{"formula": "PtNiGeSi", "sg": "P4mm", "xc": "TM", "density of states within about 0.2 eV of the Fermi energy [states/eV per atom]": 0.254, "mean magnitude of the group velocity on the Fermi surface [10⁵ m/s]": 5.999}
{"formula": "NiW3Ti2", "sg": "C2", "case": "under 8 GPa", "xc": "AM05", "density of states within about 0.2 eV of the Fermi energy [states/eV per atom]": 0.934}